Computed values

| Crystal | Symmetry | Case | Theory | Result |
|---|---|---|---|---|
| HgTaO3 | Pm-3m | - | DFT (PBE) | lattice parameter a 4.041 Å; density ρ 10.80 g/cm³; mean nearest-neighbour distance 2.188 Å |
| ZnCdSn2O6 | R3 | 10 GPa | DFT (PBEsol) | lattice parameter a 5.350 Å; c-axis length 13.89 Å; density ρ 7.396 g/cm³; mean nearest-neighbour distance 2.030 Å; average Zn-site bond length (6 nearest neighbors) 2.106 Å |
| HfMoS5 | I4mm | 3 GPa | DFT (PBE) | lattice parameter a 6.477 Å; c-axis length 10.96 Å; density ρ 3.140 g/cm³; mean nearest-neighbour distance 2.258 Å; minimum first-shell distance around S 2.175 Å; distance from S to its farthest first-shell neighbor 2.400 Å |
| NbReGe2Si2 | Cm | - | DFT (PBEsol) | lattice parameter a 8.719 Å; b lattice parameter 3.252 Å; c-axis length 6.560 Å; density ρ 9.258 g/cm³; mean nearest-neighbour distance 2.638 Å; lattice angle β of the conventional cell 112.0 ° |
| Cd2AsBr | P3m1 | +1% equibiaxial strain in (0001) | DFT (PBEsol) | lattice parameter a 4.487 Å; c-axis length 7.072 Å; density ρ 5.112 g/cm³; mean nearest-neighbour distance 2.638 Å; minimum first-shell distance around Cd 2.540 Å; distance from Cd to its farthest first-shell neighbor 2.596 Å |
| Ge3Sn2C3 | P3m1 | - | rev-vdW-DF2 | lattice parameter a 3.003 Å; c-axis length 16.79 Å; density ρ 6.222 g/cm³; mean nearest-neighbour distance 2.064 Å; minimum first-shell distance around Sn 2.218 Å; distance from Sn to its farthest first-shell neighbor 3.003 Å |
| CuNi | P-6m2 | - | DFT (PBE) | lattice parameter a 2.511 Å; c-axis length 4.174 Å; density ρ 8.908 g/cm³; mean nearest-neighbour distance 2.511 Å; minimum first-shell distance around Ni 2.511 Å; distance from Ni to its farthest first-shell neighbor 2.541 Å |
| Ba3ZrTi2O9 | P4mm | - | DFT (PBEsol) | lattice parameter a 4.064 Å; c-axis length 12.17 Å; density ρ 6.138 g/cm³; mean nearest-neighbour distance 2.151 Å; minimum first-shell distance around Ba 2.791 Å; distance from Ba to its farthest first-shell neighbor 3.027 Å |
| SnSSe | Cc | - | r2SCAN meta-GGA | lattice parameter a 8.471 Å; b lattice parameter 8.528 Å; c-axis length 6.546 Å; density ρ 4.139 g/cm³; mean nearest-neighbour distance 2.458 Å; lattice angle β of the conventional cell 128.8 ° |
| NaAgH2O2 | P2_12_12 | uniaxially strained by +1% along [100] | DFT (PBEsol) | lattice parameter a 6.459 Å; b lattice parameter 6.745 Å; c-axis length 2.943 Å; density ρ 4.271 g/cm³; mean nearest-neighbour distance 1.391 Å; minimum first-shell distance around Na 2.303 Å |
| In3GaPAs3 | Pmm2 | -2% equibiaxial strain in (001) | DFT (PBEsol) | lattice parameter a 4.104 Å; b lattice parameter 8.231 Å; c-axis length 6.060 Å; density ρ 5.435 g/cm³; mean nearest-neighbour distance 2.489 Å; minimum first-shell distance around In 2.527 Å |
| Eu5Mn2Si6 | R-3m | - | PBE+U | lattice parameter a 6.825 Å; c-axis length 24.41 Å |
| LiAuTe | Fddd | - | DFT (PBE) | lattice parameter a 10.15 Å; b lattice parameter 10.79 Å; c-axis length 11.81 Å; density ρ 6.810 g/cm³; mean nearest-neighbour distance 2.695 Å; minimum first-shell distance around Te 2.606 Å |
| NbWCN | Pmma | - | r2SCAN meta-GGA | lattice parameter a 5.548 Å; b lattice parameter 2.961 Å; c-axis length 5.126 Å; density ρ 11.94 g/cm³; mean nearest-neighbour distance 2.163 Å |
| SrCaRu2O6 | I-42m | +1% equibiaxial strain in (001) | DFT (PBEsol) | lattice parameter a 5.479 Å; c-axis length 7.714 Å; density ρ 6.107 g/cm³; mean nearest-neighbour distance 2.054 Å; minimum first-shell distance around Ru 1.928 Å; distance from Ru to its farthest first-shell neighbor 1.994 Å |
| Mn2FeCo | P4/mmm | - | DFT (PBEsol) | lattice parameter a 2.787 Å; c-axis length 5.593 Å; density ρ 8.586 g/cm³; mean nearest-neighbour distance 2.411 Å; minimum first-shell distance around Fe 2.406 Å; distance from Fe to its farthest first-shell neighbor 2.406 Å |
| Sr2AuMnGe2 | Pnma | - | DFT (PBE) | lattice parameter a 7.099 Å; b lattice parameter 4.549 Å; c-axis length 17.45 Å |
| TiRuO4 | Pmn21 | - | DFT (PBEsol) | lattice parameter a 3.010 Å; b lattice parameter 9.060 Å; c-axis length 4.563 Å; density ρ 5.684 g/cm³; mean nearest-neighbour distance 1.942 Å; minimum first-shell distance around O 1.906 Å |
| Ta3VO10 | Pm | -1% uniaxial strain along [010] | DFT (PBE) | lattice parameter a 3.932 Å; b lattice parameter 3.779 Å; c-axis length 12.89 Å; density ρ 6.536 g/cm³; mean nearest-neighbour distance 1.853 Å; minimum first-shell distance around O 1.608 Å |
| Ga3AlP3As | Amm2 | +2.4% uniaxial strain along [100] | DFT (PBE) | lattice parameter a 4.030 Å; b lattice parameter 7.867 Å; c-axis length 11.01 Å; density ρ 3.845 g/cm³; mean nearest-neighbour distance 2.396 Å; minimum first-shell distance around P 2.375 Å |
| ordered Ge0.5Si0.5O2 | Cmmm | +2% equibiaxial strain in (001) | DFT (PBEsol) | lattice parameter a 6.183 Å; b lattice parameter 6.252 Å; c-axis length 2.755 Å; density ρ 5.136 g/cm³; mean nearest-neighbour distance 1.822 Å; minimum first-shell distance around O 1.794 Å |
| RuAs4 | P21/c | - | DFT (PBE) | lattice parameter a 5.084 Å; b lattice parameter 5.092 Å; c-axis length 7.570 Å; density ρ 6.892 g/cm³; mean nearest-neighbour distance 2.455 Å; lattice angle β of the conventional cell 99.80 ° |
| ordered Ta0.5Nb0.5C | Cm | - | DFT (PBE) | lattice parameter a 10.50 Å; b lattice parameter 3.169 Å; c-axis length 8.936 Å; density ρ 11.02 g/cm³; mean nearest-neighbour distance 2.227 Å; lattice angle β of the conventional cell 115.2 ° |
| HfZr2TiO8 | C222 | - | DFT (PBEsol) | lattice parameter a 5.557 Å; b lattice parameter 10.39 Å; c-axis length 5.563 Å; density ρ 5.552 g/cm³; mean nearest-neighbour distance 2.005 Å |